Computed values

## cadmium mercury zinc selenide (CdHgZnSe3) in Imm2, no. 44
PBEsol results
arithmetic mean of the Voigt and Reuss shear moduli: 17.70 GPa
Hill Young's modulus E_H: 48.01 GPa
Poisson's ratio (Hill): 0.356
v_L (polycrystal): 3.507 km s⁻¹
speed of sound (shear waves, polycrystal): 1.657 km s⁻¹
Θ_D (elastic): 186.4 K

## Na2PdC2 in P-3m1
PET-OMat-S+D3(BJ) (machine-learned potential) results
arithmetic mean of the Voigt and Reuss shear moduli: 20.93 GPa
Hill Young's modulus E_H: 54.76 GPa
C11: 48.34 GPa
C12: 22.16 GPa
C13: 16.06 GPa
C33: 343.6 GPa

## Mn2PtGa in Pmmm
MACE-MPA-0 (machine-learned potential) results
arithmetic mean of the Voigt and Reuss shear moduli: 63.39 GPa
Hill Young's modulus E_H: 163.5 GPa
Poisson's ratio (Hill): 0.289
v_L (polycrystal): 4.437 km s⁻¹
speed of sound (shear waves, polycrystal): 2.415 km s⁻¹
Θ_D (elastic): 330.3 K

## cadmium mercury fluoride (Cd2HgF6) in C2/m, no. 12
SevenNet-0+D3(BJ) (machine-learned potential) results
arithmetic mean of the Voigt and Reuss shear moduli: 15.45 GPa
Hill Young's modulus E_H: 43.69 GPa
ω_max(Γ) of the simulation cell: 349.3 cm-1
energy per atom referenced to the Immm atomic arrangement: 0.821 meV atom⁻¹
Poisson's ratio (Hill): 0.414
v_L (polycrystal): 3.826 km s⁻¹

## AsGa2In3P4 in R3m, no. 160
MACE-MPA-0 (machine-learned potential) results
arithmetic mean of the Voigt and Reuss shear moduli: 30.26 GPa
Hill Young's modulus E_H: 78.78 GPa
C11: 113.4 GPa
C12: 45.35 GPa
C13: 38.61 GPa
C33: 123.6 GPa

## Ga2InSbAs2 in P3m1
PET-OMAD-S (machine-learned potential) results
arithmetic mean of the Voigt and Reuss shear moduli: 24.78 GPa
Hill Young's modulus E_H: 63.92 GPa
C11: 79.76 GPa
C12: 33.45 GPa
C13: 31.04 GPa
C33: 109.0 GPa

## monoclinic strontium acetylide
PBE results
arithmetic mean of the Voigt and Reuss shear moduli: 12.08 GPa
Hill Young's modulus E_H: 33.25 GPa

## lutetium gallium aluminum oxide (LuGa2AlO6) in Cm, no. 8
SevenNet-l3i5 (machine-learned potential) results
arithmetic mean of the Voigt and Reuss shear moduli: 63.70 GPa
Hill Young's modulus E_H: 166.0 GPa
Poisson's ratio (Hill): 0.303
v_L (polycrystal): 6.048 km s⁻¹
speed of sound (shear waves, polycrystal): 3.215 km s⁻¹
Θ_D (elastic): 470.0 K

## lanthanum manganese ruthenium silicide (La4Mn3RuSi4) in Pmm2, no. 25
MACE-MPA-0 (machine-learned potential) results
arithmetic mean of the Voigt and Reuss shear moduli: 25.30 GPa
Hill Young's modulus E_H: 65.00 GPa
Poisson's ratio (Hill): 0.284
v_L (polycrystal): 3.711 km s⁻¹
speed of sound (shear waves, polycrystal): 2.037 km s⁻¹
Θ_D (elastic): 244.3 K

## zinc silicon nitride (ZnSiN2) in R3m, no. 160
PET-MAD-S 1.6+D3(BJ) (machine-learned potential) results
arithmetic mean of the Voigt and Reuss shear moduli: 99.82 GPa
Hill Young's modulus E_H: 255.2 GPa
C11: 355.1 GPa
C12: 116.0 GPa
C13: 99.84 GPa
C33: 387.2 GPa

## indium gallium aluminum oxide (In2GaAlO6) in R3, no. 146
MACE-MPA-0+D3(BJ) (machine-learned potential) results
arithmetic mean of the Voigt and Reuss shear moduli: 84.48 GPa
Hill Young's modulus E_H: 218.2 GPa
C11: 333.7 GPa
C12: 153.6 GPa
C13: 98.11 GPa
C33: 238.9 GPa

## Cl2K5PS4 in Amm2, no. 38
PET-MAD-S 1.6 (machine-learned potential) results
arithmetic mean of the Voigt and Reuss shear moduli: 6.44 GPa
Hill Young's modulus E_H: 17.01 GPa
Poisson's ratio (Hill): 0.321
v_L (polycrystal): 3.555 km s⁻¹
speed of sound (shear waves, polycrystal): 1.826 km s⁻¹
Θ_D (elastic): 194.9 K

## pyrite-type CdSe2
PBEsol results
arithmetic mean of the Voigt and Reuss shear moduli: 19.32 GPa
Hill Young's modulus E_H: 52.20 GPa
C11: 80.56 GPa
C12: 47.22 GPa
C44: 21.32 GPa

## zinc tin trioxide (ZnSnO3) in R32, no. 155
MACE-MPA-0 (machine-learned potential) results
arithmetic mean of the Voigt and Reuss shear moduli: 49.76 GPa
Hill Young's modulus E_H: 135.0 GPa
C11: 246.4 GPa
C12: 141.6 GPa
C13: 101.0 GPa
C33: 238.2 GPa

## ordered Ga0.5Al0.5Sb in P-4m2, no. 115
PBEsol results
arithmetic mean of the Voigt and Reuss shear moduli: 30.09 GPa
Hill Young's modulus E_H: 75.92 GPa
C11: 98.86 GPa
C12: 21.66 GPa
C13: 39.03 GPa

## ordered Ge0.75Si0.25 in P-4m2, no. 115
GFN1-xTB (tight binding) results
arithmetic mean of the Voigt and Reuss shear moduli: 36.12 GPa
Hill Young's modulus E_H: 92.94 GPa
C11: 125.3 GPa
C12: 38.51 GPa
C13: 54.43 GPa
C33: 108.1 GPa

## elemental silicon (Si)
PBEsol results
arithmetic mean of the Voigt and Reuss shear moduli: 61.59 GPa
Hill Young's modulus E_H: 151.6 GPa
C11: 156.4 GPa
C12: 62.39 GPa
C44: 73.80 GPa
measured: shear modulus 64.1 GPa, Young's modulus 169 GPa (along cantilever length), C11 165.78 GPa (single crystal, 298 K), C12 64 GPa (single crystal, 300 K), C44 79.6 GPa (cubic, single crystal, 298 K)

## lead niobium oxide (PbNbO3) in Pm-3m, no. 221
SevenNet-l3i5 (machine-learned potential) results
arithmetic mean of the Voigt and Reuss shear moduli: 61.86 GPa
Hill Young's modulus E_H: 165.0 GPa
C11: 302.4 GPa
C12: 96.94 GPa
C44: 43.50 GPa
Poisson's ratio (Hill): 0.334

## Mo-Pb compound MoPb2 in P6222, no. 180
MACE-MPA-0 (machine-learned potential) results
arithmetic mean of the Voigt and Reuss shear moduli: 30.87 GPa
Hill Young's modulus E_H: 80.92 GPa
C11: 92.31 GPa
C12: 36.69 GPa
C13: 69.42 GPa
C33: 166.9 GPa

## CuPt-ordered GaP0.5As0.5 in R3m, no. 160, lattice parameters set to Al2PAs values
PET-OMat-S (machine-learned potential) results
arithmetic mean of the Voigt and Reuss shear moduli: 42.61 GPa
Hill Young's modulus E_H: 105.6 GPa
C11: 130.9 GPa
C12: 39.28 GPa
C13: 31.21 GPa
C33: 142.5 GPa

## ordered Hf0.25Ti0.75C in P-43m, no. 215
PET-OMAD-S (machine-learned potential) results
arithmetic mean of the Voigt and Reuss shear moduli: 47.31 GPa
Hill Young's modulus E_H: 129.2 GPa
C11: 203.2 GPa
C12: 139.5 GPa
C44: 61.69 GPa
Poisson's ratio (Hill): 0.366

## calcite-type indium(III) borate in R-3c, no. 167
PBE results
arithmetic mean of the Voigt and Reuss shear moduli: 67.59 GPa
Hill Young's modulus E_H: 176.2 GPa
C11: 291.4 GPa
C12: 123.0 GPa
C13: 98.68 GPa

## Cd6S3Se2Te in P3m1, no. 156
Stillinger-Weber (force field) results
arithmetic mean of the Voigt and Reuss shear moduli: 32.18 GPa
Hill Young's modulus E_H: 80.74 GPa
C11: 98.36 GPa
C12: 34.09 GPa
C13: 30.77 GPa
C33: 105.5 GPa

## barium lead tin oxide (BaPbSn2O6) in P4/mmm, no. 123
MACE-MPA-0 (machine-learned potential) results
arithmetic mean of the Voigt and Reuss shear moduli: 79.00 GPa
Hill Young's modulus E_H: 198.8 GPa
C11: 241.8 GPa
C12: 85.86 GPa
C13: 82.46 GPa
C33: 248.2 GPa